Computed values

Mg3S2Se (space group Cm) was studied in hybrid DFT (HSE06), where its formation energy equals -1.50 eV per atom.